Relaxed structures from a DFT study of Sn on Ni's site at the 1/2⟨110⟩ edge dislocation in Ni (Fm-3m)

They can include metastable forms and reference structures, such as a clean host or a free molecule. Learned potentials proposed many of the starting structures, and made any amorphous part.

The defect in the dipole's cell (Ni743Sn, net moment 475.7 μB), relaxed in RPBE with the first 502 atoms held:
744
Lattice="39.1815 0 0 0.065 24.6281 2.177 0 0 8.7077" pbc="T T T"
Ni 13.014 1.258 0.639
Ni 28.683 6.847 0.636
Ni 23.668 6.92 0.636
Ni 26.174 6.865 0.636
Ni 31.193 6.863 0.636
Ni 33.701 6.915 0.635
Ni 21.172 7.009 0.636
Ni 36.202 7.001 0.634
Ni 18.698 7.128 0.649
Ni 38.684 7.111 0.64
Ni 26.06 0.731 0.725
Ni 28.665 0.705 0.728
Ni 31.269 0.728 0.726
Ni 23.46 0.802 0.715
Ni 33.866 0.796 0.716
Ni 20.858 0.911 0.698
Ni 36.464 0.9 0.699
Ni 18.248 1.038 0.679
Ni 39.068 1.021 0.682
Ni 15.633 1.165 0.658
Ni 1.95 7.242 0.672
Ni 16.267 7.271 0.694
Ni 4.35 7.377 0.751
Ni 13.881 7.39 0.792
Ni 6.726 7.414 0.866
Ni 9.112 7.386 0.933
Ni 11.504 7.396 0.901
Ni 17.029 3.124 1.344
Ni 3.725 3.226 1.322
Ni 14.4 3.247 1.309
Ni 6.372 3.305 1.284
Ni 9.052 3.316 1.261
Ni 11.738 3.307 1.273
Ni 25.069 15.135 1.347
Ni 24.807 2.797 1.403
Ni 27.382 2.752 1.409
Ni 29.956 2.751 1.409
Ni 32.53 2.794 1.404
Ni 22.227 2.881 1.39
Ni 35.106 2.874 1.392
Ni 19.637 2.994 1.37
Ni 37.691 2.981 1.375
Ni 1.107 3.103 1.352
Ni 24.971 8.947 1.364
Ni 27.45 8.913 1.356
Ni 29.931 8.911 1.356
Ni 32.411 8.943 1.363
Ni 22.498 9.021 1.375
Ni 34.887 9.013 1.372
Ni 20.04 9.131 1.393
Ni 37.35 9.117 1.386
Ni 0.614 9.246 1.412
Ni 17.6 9.268 1.424
Ni 32.336 15.127 1.351
Ni 22.64 15.215 1.405
Ni 34.765 15.207 1.408
Ni 20.211 15.354 1.45
Ni 15.171 9.404 1.471
Ni 12.743 9.474 1.529
Ni 17.768 15.489 1.479
Ni 7.706 5.32 1.839
Ni 10.4 5.315 1.826
Ni 4.979 5.29 1.928
Ni 13.115 5.297 1.888
Ni 28.704 17.22 1.934
Ni 18.449 5.08 2.047
Ni 2.304 5.186 2.016
Ni 15.824 5.208 1.991
Ni 26.314 17.205 1.98
Ni 31.092 17.194 1.988
Ni 26.131 4.813 2.101
Ni 28.675 4.793 2.104
Ni 31.219 4.811 2.102
Ni 23.583 4.872 2.093
Ni 33.765 4.868 2.095
Ni 21.026 4.964 2.076
Ni 36.318 4.956 2.081
Ni 38.884 5.065 2.058
Ni 23.775 11.042 2.103
Ni 26.235 10.99 2.083
Ni 28.695 10.974 2.074
Ni 31.156 10.986 2.083
Ni 33.618 11.035 2.101
Ni 21.322 11.14 2.126
Ni 36.073 11.129 2.122
Ni 23.938 17.223 2.092
Ni 33.468 17.216 2.102
Ni 18.88 11.273 2.152
Ni 16.441 11.41 2.183
Ni 21.547 17.353 2.184
Ni 19.109 17.493 2.223
Ni 27.405 23.308 2.239
Ni 30.05 23.306 2.238
Ni 24.772 23.355 2.228
Ni 32.679 23.351 2.227
Ni 35.293 23.446 2.207
Ni 22.154 23.455 2.208
Ni 19.539 23.582 2.188
Ni 16.931 23.709 2.169
Ni 16.941 1.103 2.846
Ni 14.324 1.217 2.825
Ni 29.938 6.85 2.813
Ni 24.92 6.888 2.813
Ni 27.428 6.852 2.813
Ni 32.447 6.885 2.813
Ni 22.418 6.961 2.812
Ni 34.953 6.954 2.812
Ni 19.931 7.065 2.817
Ni 37.446 7.053 2.812
Ni 0.732 7.174 2.829
Ni 17.476 7.196 2.843
Ni 27.479 13.049 2.788
Ni 29.92 13.046 2.789
Ni 25.035 13.074 2.814
Ni 32.365 13.067 2.815
Ni 34.812 13.142 2.85
Ni 22.589 13.151 2.85
Ni 27.362 0.712 2.904
Ni 29.968 0.711 2.905
Ni 24.76 0.761 2.898
Ni 32.568 0.757 2.899
Ni 35.164 0.845 2.885
Ni 22.16 0.853 2.884
Ni 19.554 0.973 2.865
Ni 37.765 0.959 2.868
Ni 3.156 7.313 2.882
Ni 15.07 7.342 2.914
Ni 20.15 13.279 2.883
Ni 17.709 13.417 2.911
Ni 5.539 7.412 2.986
Ni 12.693 7.405 3.028
Ni 20.642 19.477 3.014
Ni 18.051 19.599 2.978
Ni 7.917 7.398 3.088
Ni 10.31 7.385 3.107
Ni 34.149 19.347 3.078
Ni 23.295 19.355 3.089
Ni 26.022 19.294 3.191
Ni 28.723 19.287 3.222
Ni 31.426 19.287 3.182
Ni 7.709 3.316 3.446
Ni 10.396 3.313 3.439
Ni 38.988 3.041 3.541
Ni 18.335 3.058 3.535
Ni 2.413 3.166 3.515
Ni 15.718 3.189 3.505
Ni 5.044 3.275 3.48
Ni 13.074 3.287 3.467
Ni 26.21 8.926 3.536
Ni 28.69 8.908 3.532
Ni 31.171 8.923 3.536
Ni 23.733 8.979 3.546
Ni 33.65 8.973 3.544
Ni 26.282 15.124 3.499
Ni 28.702 15.123 3.478
Ni 31.123 15.117 3.502
Ni 28.669 2.746 3.586
Ni 23.518 2.835 3.574
Ni 26.095 2.769 3.584
Ni 31.243 2.767 3.585
Ni 33.817 2.83 3.576
Ni 20.934 2.935 3.558
Ni 36.397 2.925 3.561
Ni 21.267 9.072 3.56
Ni 36.121 9.061 3.555
Ni 18.818 9.197 3.583
Ni 38.576 9.179 3.574
Ni 16.385 9.34 3.623
Ni 23.854 15.164 3.553
Ni 33.551 15.156 3.557
Ni 21.427 15.282 3.606
Ni 35.98 15.273 3.609
Ni 18.992 15.424 3.644
Ni 13.957 9.45 3.677
Ni 16.54 15.546 3.665
Ni 32.739 21.32 3.747
Ni 22.068 21.431 3.714
Ni 35.373 21.423 3.711
Ni 19.453 21.563 3.685
Ni 16.857 21.684 3.663
Ni 24.708 21.325 3.751
Ni 27.382 21.292 3.781
Ni 30.07 21.288 3.779
Ni 9.055 5.318 4.001
Ni 11.751 5.312 4.023
Ni 6.346 5.315 4.052
Ni 14.48 5.262 4.12
Ni 27.507 17.217 4.121
Ni 29.9 17.211 4.126
Ni 19.742 5.019 4.241
Ni 37.598 5.008 4.248
Ni 0.997 5.125 4.218
Ni 17.145 5.144 4.201
Ni 3.63 5.245 4.156
Ni 25.125 17.199 4.21
Ni 32.28 17.189 4.22
Ni 24.858 4.838 4.275
Ni 27.404 4.798 4.28
Ni 29.947 4.797 4.28
Ni 32.491 4.835 4.277
Ni 22.306 4.915 4.263
Ni 35.04 4.909 4.266
Ni 25.005 11.011 4.269
Ni 27.465 10.979 4.253
Ni 29.926 10.977 4.254
Ni 32.387 11.005 4.269
Ni 22.548 11.086 4.291
Ni 34.847 11.077 4.288
Ni 20.1 11.204 4.315
Ni 37.297 11.19 4.31
Ni 17.661 11.343 4.344
Ni 22.747 17.28 4.322
Ni 34.66 17.274 4.329
Ni 15.63 23.765 4.337
Ni 15.22 11.467 4.377
Ni 20.335 17.426 4.386
Ni 17.874 17.554 4.407
Ni 26.086 23.325 4.412
Ni 28.728 23.302 4.417
Ni 31.367 23.322 4.411
Ni 23.463 23.399 4.395
Ni 33.986 23.393 4.394
Ni 20.846 23.517 4.375
Ni 36.598 23.506 4.375
Ni 18.234 23.647 4.355
Ni 18.248 1.038 5.032
Ni 39.068 1.021 5.036
Ni 15.633 1.165 5.012
Ni 13.014 1.258 4.993
Ni 28.683 6.847 4.99
Ni 23.668 6.92 4.989
Ni 26.174 6.865 4.99
Ni 31.193 6.863 4.99
Ni 33.701 6.915 4.989
Ni 21.172 7.009 4.99
Ni 36.202 7.001 4.988
Ni 18.698 7.128 5.003
Ni 38.684 7.111 4.994
Ni 1.95 7.242 5.026
Ni 16.267 7.271 5.048
Ni 28.699 13.046 4.962
Ni 23.811 13.104 5.009
Ni 26.257 13.056 4.975
Ni 31.142 13.051 4.976
Ni 33.589 13.097 5.01
Ni 21.369 13.211 5.044
Ni 36.033 13.2 5.043
Ni 26.06 0.731 5.079
Ni 28.665 0.706 5.082
Ni 31.269 0.728 5.08
Ni 23.46 0.802 5.069
Ni 33.866 0.796 5.069
Ni 20.858 0.911 5.052
Ni 36.464 0.9 5.053
Ni 4.35 7.376 5.105
Ni 13.881 7.39 5.146
Ni 18.93 13.349 5.075
Ni 16.486 13.479 5.1
Ni 16.768 19.653 5.144
Ni 6.726 7.414 5.22
Ni 21.957 19.413 5.221
Ni 35.48 19.403 5.214
Ni 19.341 19.54 5.171
Ni 9.112 7.386 5.287
Ni 11.504 7.395 5.255
Ni 24.656 19.314 5.321
Ni 32.793 19.306 5.309
Ni 27.377 19.29 5.393
Ni 30.069 19.285 5.389
Ni 6.372 3.305 5.638
Ni 9.051 3.316 5.615
Ni 11.738 3.307 5.626
Ni 22.227 2.881 5.744
Ni 35.106 2.874 5.746
Ni 19.637 2.994 5.724
Ni 37.691 2.981 5.728
Ni 1.107 3.103 5.706
Ni 17.029 3.124 5.698
Ni 3.725 3.226 5.675
Ni 14.4 3.247 5.663
Ni 24.971 8.947 5.717
Ni 27.45 8.913 5.71
Ni 29.931 8.911 5.71
Ni 32.411 8.943 5.716
Ni 22.498 9.021 5.729
Ni 34.887 9.013 5.726
Ni 20.04 9.131 5.746
Ni 37.35 9.117 5.739
Ni 25.069 15.135 5.701
Ni 27.492 15.124 5.66
Ni 29.911 15.119 5.662
Ni 32.336 15.127 5.705
Ni 24.807 2.797 5.757
Ni 27.382 2.752 5.762
Ni 29.956 2.751 5.763
Ni 32.53 2.794 5.758
Ni 0.614 9.246 5.765
Ni 17.6 9.268 5.778
Ni 15.171 9.404 5.825
Ni 22.64 15.215 5.758
Ni 34.765 15.207 5.761
Ni 20.211 15.354 5.804
Ni 17.768 15.489 5.833
Ni 18.153 21.625 5.85
Ni 12.743 9.474 5.883
Ni 26.041 21.301 5.946
Ni 31.409 21.295 5.943
Ni 23.384 21.371 5.908
Ni 34.06 21.365 5.905
Ni 20.758 21.497 5.875
Ni 28.726 21.289 5.962
Ni 7.706 5.32 6.193
Ni 10.4 5.315 6.18
Ni 13.115 5.297 6.241
Ni 15.824 5.208 6.345
Ni 4.98 5.29 6.282
Ni 26.314 17.205 6.333
Ni 28.704 17.22 6.288
Ni 31.092 17.194 6.342
Ni 23.583 4.872 6.447
Ni 33.765 4.868 6.449
Ni 21.026 4.964 6.43
Ni 36.318 4.956 6.435
Ni 18.449 5.08 6.401
Ni 38.884 5.065 6.412
Ni 2.304 5.186 6.37
Ni 26.235 10.99 6.437
Ni 28.695 10.974 6.428
Ni 31.156 10.986 6.437
Ni 23.938 17.223 6.446
Ni 26.131 4.813 6.455
Ni 28.675 4.793 6.458
Ni 31.219 4.811 6.456
Ni 23.775 11.042 6.457
Ni 33.618 11.035 6.455
Ni 21.322 11.14 6.479
Ni 36.073 11.129 6.476
Ni 18.88 11.273 6.506
Ni 16.441 11.41 6.537
Ni 33.468 17.216 6.456
Ni 21.547 17.353 6.537
Ni 19.539 23.582 6.542
Ni 16.931 23.709 6.523
Ni 19.109 17.493 6.577
Ni 27.405 23.308 6.593
Ni 30.05 23.306 6.592
Ni 24.772 23.355 6.582
Ni 32.679 23.351 6.581
Ni 35.293 23.446 6.561
Ni 22.154 23.455 6.562
Ni 27.479 13.049 7.142
Ni 29.92 13.046 7.142
Ni 35.164 0.845 7.239
Ni 22.16 0.853 7.238
Ni 19.554 0.973 7.219
Ni 37.765 0.959 7.222
Ni 16.941 1.103 7.2
Ni 14.324 1.217 7.179
Ni 29.938 6.85 7.167
Ni 24.92 6.888 7.167
Ni 27.428 6.852 7.167
Ni 32.447 6.885 7.167
Ni 22.418 6.961 7.166
Ni 34.953 6.954 7.166
Ni 19.931 7.065 7.171
Ni 37.446 7.053 7.167
Ni 0.732 7.174 7.183
Ni 17.476 7.196 7.197
Ni 3.156 7.313 7.236
Ni 25.035 13.074 7.168
Ni 32.365 13.067 7.169
Ni 34.812 13.142 7.204
Ni 22.589 13.151 7.204
Ni 20.15 13.279 7.237
Ni 27.362 0.712 7.258
Ni 29.968 0.711 7.259
Ni 24.76 0.761 7.252
Ni 32.568 0.757 7.253
Ni 15.07 7.342 7.268
Ni 5.539 7.412 7.34
Ni 17.709 13.417 7.265
Ni 18.051 19.599 7.332
Ni 7.917 7.398 7.442
Ni 12.694 7.405 7.382
Ni 34.149 19.347 7.432
Ni 23.294 19.354 7.442
Ni 20.642 19.477 7.368
Ni 10.31 7.385 7.461
Ni 26.022 19.294 7.545
Ni 31.426 19.287 7.536
Ni 28.723 19.288 7.576
Ni 5.044 3.275 7.834
Ni 7.709 3.316 7.8
Ni 10.396 3.314 7.793
Ni 13.074 3.287 7.821
Ni 28.702 15.123 7.833
Ni 28.669 2.746 7.94
Ni 23.518 2.835 7.928
Ni 26.095 2.769 7.938
Ni 31.243 2.767 7.939
Ni 33.817 2.83 7.93
Ni 20.934 2.935 7.912
Ni 36.397 2.925 7.915
Ni 38.988 3.041 7.895
Ni 18.335 3.058 7.889
Ni 2.413 3.167 7.869
Ni 15.718 3.19 7.859
Ni 26.21 8.926 7.89
Ni 28.69 8.908 7.886
Ni 31.171 8.923 7.89
Ni 23.733 8.979 7.9
Ni 33.65 8.973 7.898
Ni 21.267 9.072 7.914
Ni 36.121 9.061 7.909
Ni 18.818 9.197 7.937
Ni 38.576 9.179 7.928
Ni 26.282 15.124 7.853
Ni 31.123 15.117 7.856
Ni 23.854 15.164 7.907
Ni 33.551 15.156 7.911
Ni 16.385 9.34 7.977
Ni 13.957 9.45 8.031
Ni 21.427 15.282 7.961
Ni 35.98 15.273 7.963
Ni 18.992 15.424 7.998
Ni 16.54 15.546 8.019
Ni 19.453 21.563 8.038
Ni 16.857 21.684 8.016
Ni 24.707 21.325 8.105
Ni 27.382 21.292 8.135
Ni 30.069 21.288 8.133
Ni 32.739 21.32 8.101
Ni 22.068 21.431 8.067
Ni 35.373 21.423 8.065
Ni 6.346 5.315 8.406
Ni 9.054 5.318 8.355
Ni 11.751 5.312 8.377
Ni 3.63 5.245 8.51
Ni 14.48 5.262 8.474
Ni 27.507 17.217 8.475
Ni 29.901 17.211 8.48
Ni 24.858 4.838 8.629
Ni 27.404 4.798 8.634
Ni 29.947 4.797 8.635
Ni 32.491 4.835 8.631
Ni 22.306 4.915 8.617
Ni 35.04 4.909 8.62
Ni 19.742 5.019 8.595
Ni 37.598 5.008 8.602
Ni 0.997 5.125 8.572
Ni 17.145 5.144 8.556
Ni 25.005 11.011 8.623
Ni 27.465 10.979 8.608
Ni 29.926 10.976 8.608
Ni 32.387 11.005 8.623
Ni 22.548 11.086 8.645
Ni 34.847 11.077 8.642
Ni 25.125 17.2 8.564
Ni 32.28 17.189 8.575
Ni 20.1 11.204 8.669
Ni 37.297 11.19 8.664
Ni 17.661 11.343 8.698
Ni 15.22 11.467 8.731
Ni 22.747 17.28 8.676
Ni 34.66 17.274 8.683
Ni 20.335 17.426 8.74
Ni 23.463 23.399 8.749
Ni 33.986 23.393 8.749
Ni 20.846 23.517 8.729
Ni 36.598 23.506 8.729
Ni 18.234 23.647 8.709
Ni 15.63 23.765 8.691
Ni 17.874 17.554 8.761
Ni 26.086 23.325 8.766
Ni 28.728 23.303 8.771
Ni 31.367 23.322 8.765
Ni 28.699 13.046 9.315
Ni 26.258 13.056 9.329
Ni 31.142 13.051 9.331
Ni 23.811 13.104 9.363
Ni 33.589 13.097 9.364
Ni 21.369 13.211 9.398
Ni 36.033 13.2 9.397
Ni 18.93 13.349 9.429
Ni 16.486 13.479 9.454
Ni 19.341 19.54 9.525
Ni 16.768 19.653 9.498
Ni 21.957 19.413 9.576
Ni 35.48 19.403 9.569
Ni 24.656 19.314 9.675
Ni 27.377 19.289 9.747
Ni 30.069 19.285 9.744
Ni 32.793 19.306 9.663
Ni 27.492 15.124 10.014
Ni 29.911 15.119 10.016
Ni 20.758 21.497 10.229
Ni 18.153 21.625 10.204
Ni 26.041 21.301 10.3
Ni 28.726 21.289 10.316
Ni 31.409 21.295 10.297
Ni 23.384 21.371 10.262
Ni 34.06 21.365 10.259
Ni 5.107 1.25 0.64
Ni 7.735 1.301 0.627
Ni 10.382 1.303 0.628
Ni 2.492 1.148 0.662
Ni 3.045 9.378 1.456
Ni 5.474 9.466 1.514
Ni 37.19 15.34 1.451
Ni 0.446 15.468 1.478
Ni 2.899 15.569 1.493
Ni 5.357 15.584 1.491
Ni 7.912 15.62 1.499
Ni 15.313 15.594 1.494
Ni 10.375 15.684 1.511
Ni 12.846 15.66 1.504
Ni 7.902 9.48 1.561
Ni 10.322 9.476 1.567
Ni 38.517 11.254 2.146
Ni 6.52 23.883 2.137
Ni 9.129 23.91 2.136
Ni 11.731 23.882 2.141
Ni 1.775 11.386 2.176
Ni 4.218 11.487 2.213
Ni 6.668 11.536 2.249
Ni 13.998 11.508 2.218
Ni 35.857 17.344 2.189
Ni 38.289 17.478 2.226
Ni 1.565 17.59 2.235
Ni 16.637 17.608 2.233
Ni 4.015 17.677 2.234
Sn 6.609 17.744 2.236
Ni 11.665 17.743 2.234
Ni 14.148 17.693 2.233
Ni 9.205 17.76 2.234
Ni 37.901 23.569 2.189
Ni 1.322 23.692 2.17
Ni 3.918 23.807 2.15
Ni 14.331 23.815 2.152
Ni 9.114 11.547 2.266
Ni 11.553 11.549 2.252
Ni 3.798 1.203 2.829
Ni 6.418 1.282 2.809
Ni 9.057 1.307 2.804
Ni 11.702 1.288 2.81
Ni 1.186 1.086 2.85
Ni 37.251 13.265 2.881
Ni 0.51 13.397 2.909
Ni 2.959 13.512 2.933
Ni 15.262 13.53 2.934
Ni 10.418 19.82 2.945
Ni 12.952 19.777 2.949
Ni 5.417 13.57 2.96
Ni 7.885 13.602 2.977
Ni 10.344 13.624 2.972
Ni 12.805 13.598 2.956
Ni 36.785 19.465 3.011
Ni 0.181 19.585 2.979
Ni 2.73 19.694 2.961
Ni 15.495 19.702 2.959
Ni 5.254 19.833 2.965
Ni 7.899 19.879 2.96
Ni 1.831 9.314 3.609
Ni 38.411 15.408 3.644
Ni 11.709 21.848 3.64
Ni 14.279 21.782 3.648
Ni 6.549 21.856 3.632
Ni 9.147 21.889 3.639
Ni 4.26 9.434 3.661
Ni 6.689 9.481 3.719
Ni 9.112 9.478 3.747
Ni 11.531 9.48 3.73
Ni 1.679 15.529 3.664
Ni 4.148 15.617 3.683
Ni 6.634 15.609 3.738
Ni 14.077 15.633 3.677
Ni 9.121 15.692 3.697
Ni 11.603 15.683 3.686
Ni 37.978 21.55 3.685
Ni 1.382 21.672 3.665
Ni 3.95 21.793 3.652
Ni 0.556 11.321 4.337
Ni 2.615 23.757 4.341
Ni 5.218 23.851 4.319
Ni 7.824 23.903 4.312
Ni 10.435 23.906 4.319
Ni 13.034 23.856 4.324
Ni 2.997 11.447 4.371
Ni 5.443 11.521 4.41
Ni 7.891 11.547 4.44
Ni 12.775 11.535 4.413
Ni 10.332 11.555 4.439
Ni 37.07 17.414 4.39
Ni 0.343 17.538 4.411
Ni 2.823 17.642 4.415
Ni 12.897 17.723 4.412
Ni 15.392 17.655 4.411
Ni 10.4 17.759 4.414
Ni 39.2 23.633 4.358
Ni 5.309 17.713 4.475
Ni 7.91 17.754 4.476
Ni 2.494 1.145 5.016
Ni 5.107 1.248 4.993
Ni 7.735 1.299 4.98
Ni 10.38 1.3 4.982
Ni 38.471 13.332 5.072
Ni 1.733 13.459 5.097
Ni 4.189 13.557 5.124
Ni 11.575 13.616 5.141
Ni 14.034 13.57 5.121
Ni 1.462 19.64 5.146
Ni 4.007 19.738 5.13
Ni 14.22 19.743 5.13
Ni 6.578 19.796 5.112
Ni 9.145 19.825 5.121
Ni 11.68 19.801 5.124
Ni 6.651 13.588 5.162
Ni 9.112 13.627 5.154
Ni 38.081 19.526 5.17
Ni 3.046 9.38 5.809
Ni 37.192 15.341 5.805
Ni 0.451 15.47 5.832
Ni 2.91 15.578 5.848
Ni 15.311 15.594 5.848
Ni 2.674 21.725 5.834
Ni 15.567 21.737 5.832
Ni 5.258 21.81 5.804
Ni 12.992 21.819 5.821
Ni 7.841 21.858 5.799
Ni 10.422 21.863 5.816
Ni 5.475 9.468 5.868
Ni 7.902 9.482 5.916
Ni 10.321 9.479 5.92
Ni 5.388 15.647 5.88
Ni 7.88 15.684 5.888
Ni 10.364 15.691 5.866
Ni 12.841 15.661 5.858
Ni 36.677 21.486 5.874
Ni 0.092 21.612 5.852
Ni 38.517 11.254 6.499
Ni 1.774 11.386 6.529
Ni 35.858 17.345 6.543
Ni 37.899 23.57 6.544
Ni 1.32 23.693 6.526
Ni 3.921 23.8 6.504
Ni 14.332 23.815 6.507
Ni 6.52 23.878 6.486
Ni 9.125 23.902 6.489
Ni 11.734 23.883 6.497
Ni 4.219 11.494 6.566
Ni 6.668 11.54 6.606
Ni 11.555 11.547 6.605
Ni 13.999 11.508 6.571
Ni 9.112 11.555 6.619
Ni 38.294 17.478 6.58
Ni 1.582 17.591 6.589
Ni 16.636 17.608 6.587
Ni 4.065 17.679 6.589
Ni 6.609 17.736 6.588
Ni 11.647 17.744 6.588
Ni 14.144 17.693 6.587
Ni 9.155 17.758 6.589
Ni 1.189 1.084 7.203
Ni 3.799 1.202 7.181
Ni 6.418 1.281 7.162
Ni 9.057 1.305 7.157
Ni 11.7 1.286 7.162
Ni 37.25 13.264 7.234
Ni 0.508 13.396 7.261
Ni 2.955 13.509 7.284
Ni 15.262 13.53 7.287
Ni 5.417 13.584 7.318
Ni 7.885 13.618 7.335
Ni 10.349 13.621 7.323
Ni 12.807 13.597 7.308
Ni 0.186 19.584 7.333
Ni 2.743 19.687 7.314
Ni 15.493 19.702 7.313
Ni 5.298 19.768 7.279
Ni 7.857 19.812 7.274
Ni 10.405 19.812 7.298
Ni 12.947 19.775 7.303
Ni 36.787 19.465 7.365
Ni 1.83 9.312 7.962
Ni 4.259 9.432 8.013
Ni 38.409 15.407 7.997
Ni 1.675 15.525 8.017
Ni 4.137 15.609 8.031
Ni 14.078 15.632 8.03
Ni 6.634 15.669 8.049
Ni 9.132 15.684 8.045
Ni 11.607 15.679 8.039
Ni 37.979 21.549 8.039
Ni 1.389 21.668 8.018
Ni 3.975 21.767 7.995
Ni 11.703 21.843 7.993
Ni 14.277 21.781 8.002
Ni 6.55 21.856 7.967
Ni 9.124 21.862 7.984
Ni 6.689 9.48 8.072
Ni 9.113 9.476 8.1
Ni 11.532 9.478 8.083
Ni 0.554 11.319 8.69
Ni 2.993 11.44 8.723
Ni 37.07 17.414 8.743
Ni 5.309 17.71 8.702
Ni 7.908 17.751 8.701
Ni 39.203 23.631 8.711
Ni 2.623 23.748 8.69
Ni 5.22 23.848 8.671
Ni 7.823 23.9 8.664
Ni 10.428 23.897 8.668
Ni 13.032 23.853 8.677
Ni 5.442 11.517 8.762
Ni 7.892 11.543 8.791
Ni 10.336 11.547 8.791
Ni 12.777 11.533 8.766
Ni 0.343 17.536 8.762
Ni 2.823 17.634 8.762
Ni 12.897 17.722 8.763
Ni 15.392 17.654 8.764
Ni 10.4 17.751 8.761
Ni 38.469 13.331 9.426
Ni 6.577 19.857 9.421
Ni 1.727 13.455 9.45
Ni 4.175 13.532 9.471
Ni 6.651 13.588 9.498
Ni 9.126 13.601 9.501
Ni 11.58 13.612 9.494
Ni 14.035 13.569 9.475
Ni 38.082 19.526 9.523
Ni 1.467 19.636 9.499
Ni 4.023 19.731 9.476
Ni 14.219 19.742 9.483
Ni 9.131 19.817 9.467
Ni 11.675 19.797 9.477
Ni 36.678 21.486 10.228
Ni 0.095 21.61 10.204
Ni 2.682 21.721 10.184
Ni 15.567 21.737 10.185
Ni 5.257 21.825 10.165
Ni 12.99 21.817 10.173
Ni 7.842 21.874 10.159
Ni 10.415 21.859 10.165
